Formula & System & Functional & Remark & Result \\
\hline
non-crystalline SiO$_{2}$ bearing 4.1 fluorine atoms per nm² & etch step (*O)2SiF2 + CF4(g) → (*O)SiF3 + *OCF3 (CF4 breaking the Si-O back bond; once the site has reacted with 1 HF), at the silicon atom that originally has 1.56 and 1.57 Å Si-F bonds and 1.60 and 1.60 Å Si-O bonds, losing the 1.60 Å bond, 1.45 nm² per cell & HSE06-D3(BJ)//r²SCAN+rVV10 with a CCSD(T) cluster correction & r2SCAN+rVV10 missed its lab check on barriers; one patch of a glass that a learned potential made; one site of one small amorphous model; the surface is metastable, as it has a lower form & E$_{act}$ (adsorbed reactants → TS) 3.52 eV; relative TS energy (separated reactants = 0) 3.33 eV; reverse barrier 3.55 eV; effective barrier (largest energy rise from an earlier to a later state along the pathway) 3.52 eV \\
dimerized Ge(100)-(2×1) with one OH at the same end of every dimer in the row and one H at the opposite end & etch step (*Ge)2(*GeH)Ge(OH) + HF(g) + H2O(g) → (*Ge)(*GeH)GeF(OH) + *GeH + H2O(g) (HF breaking the Ge-Ge back bond, with H2O as the proton's relay), reacting Ge with initial Ge–O 1.80 Å and Ge–Ge 2.44, 2.45, 2.52 Å, 2.44 Å bond cleaved, 1.28 nm² supercell & HSE06-D3(BJ)//r²SCAN+rVV10 with a ωB97M-V cluster correction & r2SCAN+rVV10 missed its lab check on barriers; a higher saddle may lie on the way & E$_{act}$ (adsorbed reactants → TS) 2.30 eV; relative TS energy (separated reactants = 0) 0.85 eV; reverse activation energy relative to the adsorbed products 1.46 eV \\
clean (111) surface of silicon in its 2×2 adatom reconstruction & reaction GeH3CH3(g) → GeH2CH3* + H* (dissociative adsorption; GeH2CH3 goes to the Si rest atom and H to the Si adatom) at an adatom and the nearest rest atom (bare Si and bare Si), surface supercell of 1.54 nm² & rev-vdW-DF2//r²SCAN+rVV10 & r2SCAN+rVV10 missed its lab check on barriers & barrier height referenced to the adsorbed state 0.75 eV; saddle-point energy relative to the separated reactants 0.40 eV; reverse barrier 2.31 eV; overall reaction barrier, maximum energy rise from any state to a subsequent state 0.75 eV \\